We ran r²SCAN on a neutral Ag-on-Au antisite (site 2 of 2) in Au2Ag in Pnma (24-atom cell, Au-rich) and found that its E_f is 0.14 eV. When a neutral vacant O site (VO) (site 1 of 2) in tantalum dioxyfluoride in Imma, orthorhombic (32-atom supercell, elemental reference states) is calculated with MS-B86bl (remark: doubtful: it includes the strain energy of another functional's geometry), the E_f is 5.66 eV. We ran HSE on neutral antisite I on the Pb sublattice (IPb) (site 2 of 3) in Pb3TeO4I2 in C2, monoclinic (30-atom supercell, elemental reference states) (remark: doubtful: it includes the strain energy of another functional's geometry) and found that its E_f is 3.92 eV. We ran optB88-vdW on a neutral vacant Ge site (VGe) in Zr3Nb2Ge3 in P6_3/mcm, hexagonal (32-atom supercell, elemental reference states) (remark: doubtful: it includes the strain energy of another functional's geometry) and found that its E_f is 3.41 eV. We ran r2SCAN+rVV10 on neutral antisite Bi on the Tl sublattice (BiTl) (site 1 of 2) in YTl2BiS4 in P2/m, monoclinic (32-atom supercell, elemental reference states) and found that its E_f is 2.05 eV. When a neutral vacant Ac site (VAc) in AcScO3 in R-3c, rhombohedral (40-atom supercell, elemental reference states) is calculated with SevenNet-l3i5 (machine-learned potential), the E_f is 9.73 eV. We ran GGA-PBEsol on neutral antisite In on the Te sublattice (InTe) in AgIn3Sb2Te2 in P-4m2, tetragonal (32-atom supercell, elemental reference states) and found that its E_f is 1.68 eV. We ran MACE-MPA-0 (machine-learned potential) on neutral antisite Ta on the Zn sublattice (TaZn) in TaZnAl2 in P4/mmm, tetragonal (32-atom supercell, elemental reference states) and found that its E_f is 0.12 eV. When a neutral vacant In site (VIn) (site 2 of 4) in In8P5As2Sb in Amm2, orthorhombic (32-atom supercell, elemental reference states) is calculated with r²SCAN (remark: doubtful), the E_f is 2.69 eV. When a neutral vacant Pd site (VPd) in HfPd2P2 in P-3m1, trigonal (30-atom supercell, elemental reference states) is calculated with SevenNet-l3i5 (machine-learned potential), the E_f is 0.85 eV. We ran HSE on a neutral vacant Ca site (VCa) (site 1 of 2) in Ca3AsP2 in P-62m, hexagonal (36-atom supercell, elemental reference states) (remark: doubtful: it includes the strain energy of another functional's geometry) and found that its E_f is 4.54 eV. We ran PET-OMat-S (machine-learned potential) on a neutral vacant Se site (VSe) (site 1 of 2) in Sn5Se4 in P2_1/c, monoclinic (36-atom supercell, Sn-rich conditions) and found that its E_f is 0.63 eV.